HSE run on As2Se3 (C2/m), substitutional Zn on the As site, Wyckoff position 4i, 6-fold coordinated by Se at 2.68 Å on average, Δμi = 0 for all elements (elemental references) (remark: not checked against measurements) finished: midgap formation energy = -1.15 eV, preferred defect charge q with the electron chemical potential at mid-gap = -1 e, formation energy at the VBM for charge state -1 = -0.64 eV
HSE run on β-Ga2O3 (C2/m), Nb on Ga's site, on the 4i site with 6 O neighbours at a mean 2.00 Å, with the pure elements as reservoirs (remark: a lower state may be missing; a hybrid suits this metal reservoir poorly; not checked against measurements) finished: midgap formation energy = -3.00 eV, preferred defect charge q with the electron chemical potential at mid-gap = 2 e, formation energy at the VBM for charge state +2 = -7.23 eV, formation energy at the VBM for charge state +1 = -4.20 eV
HSE run on 4H-SiC, substitutional Ru on the C site, substitutional 2a site bonded to 4 Si, mean bond length at the site 1.89 Å, atoms exchanged with the pure elemental phases (remark: a hybrid suits this metal reservoir poorly; not checked against measurements) finished: midgap formation energy = 4.88 eV, preferred defect charge q with the electron chemical potential at mid-gap = 0.00 e, formation energy at the VBM for charge state +2 = 3.38 eV, formation energy at the VBM for charge state +1 = 3.93 eV, formation energy at the VBM for charge state 0 = 4.88 eV, formation energy at the VBM for charge state -1 = 7.71 eV
rev-vdW-DF2 with HSE06 band edges run on WO3 (P21/c), interstitial P, with the pure elements as reservoirs (remark: a lower state may be missing; an unsure finite-size correction; not checked against measurements) finished: midgap formation energy = -5.43 eV, preferred defect charge q with the electron chemical potential at mid-gap = 5 e